Computed values

Crystal & Symmetry & System & Functional & Remark & Surface energy σ [J m⁻²] \\
\hline
ordered Cd$_{0.25}$Zn$_{0.75}$GeN$_{2}$(3 2 0) surface & P1 & - & r2SCAN+rVV10 & may be polar & 2.09 \\
Ca$_{3}$Ag$_{3}$In$_{8}$(1 0 0) surface & Immm & - & r²SCAN & - & 0.75 \\
Ca$_{3}$La$_{4}$O$_{9}$(1 0 0) surface & Cc & - & r²SCAN & - & 1.06 \\
Zn8GaSi7Sb16 & I-4 & (100) surface & r²SCAN & - & 0.63 \\
Zr$_{4}$PdCu$_{3}$(1 1 1) surface & Pmm2 & - & r²SCAN & - & 1.63 \\
YAgSnSb & P4/nmm & (104) surface & r²SCAN & - & 0.82 \\
BaNiTeO$_{6}$(11$\bar{2}$2) surface & P312 & no spin & r²SCAN & - & 1.07 \\
Ir4Ge5 & P-4c2 & (103) surface & r2SCAN+rVV10 & may be polar & 1.90 \\
BaSrCuSi & R3m & (01-18) surface & r²SCAN & - & 0.54 \\
Rh$_{5}$Al$_{2}$As(0 1 0) surface & Pbam & - & r²SCAN & - & 2.03 \\
Sc$_{3}$Zr$_{2}$N$_{5}$(0 1 0) surface & C2/m & - & r²SCAN & - & 1.51 \\
Mn3Co4Si & I4/mmm & (001) surface & r²SCAN & - & 2.29 \\
Cu$_{8}$Ge(4 1 1) surface & I4/mmm & - & PBEsol & - & 1.59 \\
ordered Ag$_{2}$Te$_{0.5}$Se$_{0.5}$(1 0 2) surface & P2$_{1}$ & - & r²SCAN & - & 0.30 \\
Zn$_{3}$TeS$_{2}$(0 1 0) surface & Cc & - & r2SCAN+rVV10 & - & 0.50 \\
imiterite (Ag$_{2}$HgS$_{2}$) & P2$_{1}$/c & (0 2 1) surface plane & r2SCAN+rVV10 & - & 0.52 \\
Ag$_{2}$ZnSiTe$_{4}$(1 0 2) surface & I$\bar{4}$ & - & r2SCAN+rVV10 & - & 0.46 \\
dihafnium nitride(01$\bar{1}$2) surface & P$\bar{3}$m1 & - & r²SCAN & - & 2.22 \\
Pd$_{15}$InBi$_{4}$(0 0 1) surface & P4/mmm & - & r²SCAN & - & 1.02 \\
CuGeAsSe(0001) surface & R3m & - & r²SCAN & - & 0.37 \\
Rb$_{2}$LiFeF$_{6}$(1 1 1) surface & Fm$\bar{3}$m & - & r2SCAN+U & - & 0.36 \\
Ni5Cu7 & Cmmm & (041) surface & r²SCAN & - & 2.01 \\
MnSn(BO3)2 & R-3 & (10-14) surface & r2SCAN+U & - & 0.97 \\
thorium titanate(1 1 0) surface & C2/c & - & r²SCAN & - & 0.92 \\